Computed values

Compound; Symmetry; System; Method; Remark; Result
BN; F-43m; Na on B's site, charge +1, 3 unpaired electrons, no free-carrier scattering, 1e20 defects/cm³; PBEsol (partly with r²SCAN force constants) + T-matrix and Boltzmann transport; "the same calculation in r2SCAN missed its lab check on dopants that give free carriers; leaves out scattering by the defect's spin or reorientation; from a small supercell, whose images affect the defect strongly"; lattice thermal conductivity κ_L at 300 K in the mass-only approximation for defect scattering 640 W/(m·K)
zinc-blende GaP; F-43m; In on Ga's site, neutral; HSE06 (partly with r²SCAN force constants) + T-matrix and Boltzmann transport; the same calculation in r2SCAN missed its lab check; "phonon thermal conductivity at 300 K and a defect density of 1 × 10¹⁷ cm⁻³ 114 W/(m·K); lattice thermal conductivity (LTC) with 1 × 10^18 defects/cm^3 at T = 300 K 111 W/(m·K); lattice thermal conductivity at 300 K for a defect concentration of 1 × 10¹⁹ cm⁻³ 92.1 W/(m·K); lattice thermal conductivity κ_L (300 K, 1e20 defects/cm³) 54.7 W/(m·K); k_L (300 K, defect conc. 1e21 cm⁻³) 26.0 W/(m·K)"
wurtzite AlN; -; K substituting for Al (K_Al), charge -2, no free-carrier scattering, 1e20 defects/cm³; HSE06 (partly with r²SCAN force constants) + T-matrix and Boltzmann transport; "the same calculation in r2SCAN missed its lab check on dopants that give free carriers; the defect's scattering is probably a little low"; "phonon thermal conductivity normal to the c-axis at 300 K 123 W/(m·K); lattice thermal conductivity along the c axis at 300 K 123 W/(m·K)"
diamond-cubic Ge; Fd-3m, No. 227; substitutional Ta dopant (Ta_Ge), charge -1, 2 unpaired electrons, no free-carrier scattering, 1e20 defects/cm³; HSE06 (partly with r²SCAN force constants) + T-matrix and Boltzmann transport; "the same calculation in r2SCAN missed its lab check on dopants that give free carriers; leaves out scattering by the defect's spin or reorientation; from a small supercell, whose images affect the defect strongly"; "lattice thermal conductivity κ_L at 300 K in the mass-only approximation for defect scattering 45.4 W/(m·K); κ_lat at 300 K with the defect modeled as a pure force-constant perturbation 40.7 W/(m·K)"